Calculated properties

MgVO3 [Cmcm], Mn substituting for Mg, 1 in 6 by WC (remark: doubtful: it includes the strain energy of another functional's geometry) → energy of substitution 2.7 eV
kesterite-type Ag2ZnGeSe4, Ga-on-Ge substitution (GaGe), 1 of 5 replaced by DFT-PBEsol → energy of substitution -0.4 eV
ZrNi6Al [P4/mmm, #123], Zn-on-Ni substitution (ZnNi) (next to 4 Al and 8 Ni), 1 of 24 replaced by DFT-r2SCAN → energy of substitution -0.3 eV
W2S3Se [P3m1, #156], Cl-on-Se substitution (ClSe), 1 of 4 replaced by DFT (LDA) (remark: doubtful: it includes the strain energy of another functional's geometry) → energy of substitution 0.6 eV